{"formula": "gas-phase electron–AsOF₂ collision process yielding the AsOF⁺ fragment ion, a neutral F atom and 2 free electrons", "xc": "CCSD(T)//ωB97X-D3(BJ)", "remark": "not checked against measurements", "thermochemical threshold at 0 K [eV]": 13.82}
{"formula": "gas-phase dissociative electron attachment e⁻ + AsPhCl2 → AsCl2 + Ph⁻", "xc": "ωB97M-V//ωB97X-D3(BJ)", "remark": "not checked against measurements", "thermochemical threshold at 0 K [eV]": 1.97}
{"formula": "gas-phase ion-pair formation e⁻ + Mo(cod)(CO) → Mo(CO)⁻ + cod⁺ + e⁻", "case": "cod: 1,5-cyclooctadiene", "xc": "PBE0-D3(BJ)//ωB97X-D3(BJ)", "remark": "not checked against measurements; the double hybrid and the other functionals disagree; a ground state's spin is unsure", "thermochemical threshold at 0 K [eV]": 10.39}
{"formula": "gas-phase dissociative ionization e⁻ + Ti(MeCp)Cl3 → Ti(MeCp)Cl2⁺ + Cl + 2 e⁻", "xc": "PBE0-D3(BJ)//ωB97X-D3(BJ)", "remark": "not checked against measurements", "thermochemical threshold at 0 K [eV]": 11.15}
{"formula": "dissociative ionization of gaseous WCl₃(NH₂) by electron impact to give WCl₃ + NH₂⁺ + 2 e⁻", "xc": "PBE0-D3(BJ)//ωB97X-D3(BJ)", "remark": "not checked against measurements", "thermochemical threshold at 0 K [eV]": 14.64}
{"formula": "the gas-phase dissociative electron attachment e⁻ + PbOCl → PbCl⁻ + O", "xc": "CCSD(T)//ωB97X-D3(BJ)", "remark": "not checked against measurements", "thermochemical threshold at 0 K [eV]": 1.37}
{"formula": "gas-phase dissociative electron attachment e⁻ + FeCpCl(CO)2 → FeCl(CO)2 + Cp⁻", "xc": "PBE0-D3(BJ)//ωB97X-D3(BJ)", "remark": "not checked against measurements; a ground state's spin is unsure", "thermochemical threshold at 0 K [eV]": 0.74}
{"formula": "gas-phase EI fragmentation pathway NiOBr + e⁻ → NiBr + O⁺ + 2e⁻", "xc": "B2GP-PLYP-D3(BJ)//ωB97X-D3(BJ)", "remark": "not checked against measurements; the double hybrid and the other functionals disagree", "thermochemical threshold at 0 K [eV]": 16.15}
{"formula": "gas-phase dissociative electron attachment e⁻ + HfCl3(NMe2) → HfCl3⁻ + NMe2", "xc": "B2GP-PLYP-D3(BJ)//ωB97X-D3(BJ)", "remark": "not checked against measurements", "thermochemical threshold at 0 K [eV]": 3.00}
{"formula": "the gas-phase dissociative electron attachment e⁻ + SF3Br → SF3⁻ + Br", "xc": "CCSD(T)//ωB97X-D3(BJ)", "remark": "not checked against measurements", "thermochemical threshold at 0 K [eV]": -1.21}
{"formula": "dissociative ionization of gaseous Hf(SH)₃ by electron impact to give Hf(SH)₂ + SH⁺ + 2 e⁻", "xc": "CCSD(T)//ωB97X-D3(BJ)", "remark": "not checked against measurements", "thermochemical threshold at 0 K [eV]": 14.12}
{"formula": "electron-impact ion-pair formation from gas-phase MoO₂(OH)₂ yielding MoO₂(OH)⁺ and OH⁻", "xc": "PBE0-D3(BJ)//ωB97X-D3(BJ)", "remark": "not checked against measurements", "thermochemical threshold at 0 K [eV]": 11.95}
{"formula": "the gas-phase dissociative electron attachment e⁻ + TiH2Cl2 → TiH2Cl + Cl⁻", "xc": "ωB97M-V//ωB97X-D3(BJ)", "remark": "not checked against measurements", "thermochemical threshold at 0 K [eV]": 0.63}
{"formula": "dissociative attachment process e + GaBr₃ → Br⁻ + GaBr₂ in the gas phase", "xc": "CCSD(T)//ωB97X-D3(BJ)", "remark": "not checked against measurements", "thermochemical threshold at 0 K [eV]": 0.25}
{"formula": "gas-phase ion-pair formation e⁻ + GaH3(PMe3) → GaH3⁻ + PMe3⁺ + e⁻", "xc": "r2SCAN-D4//ωB97X-D3(BJ)", "remark": "not checked against measurements", "thermochemical threshold at 0 K [eV]": 8.20}
{"formula": "gas-phase dissociative ionization e⁻ + CF3C≡CF → CF3CC⁺ (rearranged) + F + 2 e⁻", "case": "parent molecule: tetrafluoropropyne", "xc": "B2GP-PLYP-D3(BJ)//ωB97X-D3(BJ)", "remark": "this method's mean absolute error is over its lab check's limit", "thermochemical threshold at 0 K [eV]": 15.77}